r2SCAN run on amorphous Ga-Zn oxide (Ga:Zn = 1:5), Zn atom (bonded to 4 O; 3.75 Å from the defect) at an O vacancy holding one H (charge +1; as H on metal; the missing O was bonded to 1 Ga and 2 Zn; nearest metals Ga at 1.8 Å, Zn at 1.9 Å, Zn at 2.4 Å, Zn at 3.3 Å and Zn at 3.6 Å) (remark: such values missed their lab check; a learned potential made the glass) finished: ⁶⁷Zn quadrupole coupling constant (C_Q) = 26.5 MHz, electric field gradient asymmetry parameter = 0.44
LAK on r2SCAN geometries run on amorphous Ga-Zn mixed oxide with a molar Ga-to-Zn ratio of 1:1, Zn atom (bonded to 4 O at 1.95 to 2.13 Å), no defects, quench #6 (remark: such values missed their lab check; a learned potential made the glass) finished: ⁶⁷Zn quadrupole coupling constant (C_Q) = 18.8 MHz
LAK on r2SCAN geometries run on amorphous multicomponent oxide with In, Ga and Zn cations in a mole ratio of 1:1:2, Zn atom (bonded to 4 O at 1.93 to 1.99 Å), no defects, quench #7 (remark: such values missed their lab check; a learned potential made the glass) finished: ⁶⁷Zn quadrupole coupling constant (C_Q) = 30.5 MHz
LAK on r2SCAN geometries run on amorphous In-Zn oxide (In:Zn = 1:2), Zn atom (bonded to 4 O at 1.93 to 2.00 Å), defect-free, quenched sample 3 (remark: such values missed their lab check; a learned potential made the glass) finished: ⁶⁷Zn quadrupole coupling constant (C_Q) = 17.7 MHz
LAK on r2SCAN geometries run on amorphous In-Zn mixed oxide with a molar In-to-Zn ratio of 1:5, Zn atom (bonded to 4 O at 1.95 to 2.01 Å), no defects, quench #3 (remark: such values missed their lab check; a learned potential made the glass) finished: ⁶⁷Zn quadrupole coupling constant (C_Q) = 20.2 MHz
LAK on r2SCAN geometries run on amorphous Ga-Zn mixed oxide with a molar Ga-to-Zn ratio of 1:2, Zn atom (bonded to 4 O at 1.86 to 2.11 Å), no defects, quench #5 (remark: such values missed their lab check; a learned potential made the glass) finished: ⁶⁷Zn quadrupole coupling constant (C_Q) = 34.3 MHz
r2SCAN with semicore states run on amorphous multicomponent oxide with In, Ga and Zn cations in a mole ratio of 2:1:3, Zn atom (bonded to 4 O at 1.94 to 2.02 Å), no defects, quench #7 (remark: such values missed their lab check; a learned potential made the glass) finished: ⁶⁷Zn quadrupole coupling constant (C_Q) = -16.4 MHz
LAK on r2SCAN geometries run on amorphous In-Zn mixed oxide with a molar In-to-Zn ratio of 1:3, Zn atom (bonded to 4 O at 1.98 to 2.04 Å), no defects, quench #5 (remark: such values missed their lab check; a learned potential made the glass; the sign means little, as η is near 1) finished: ⁶⁷Zn quadrupole coupling constant (C_Q) = -15.5 MHz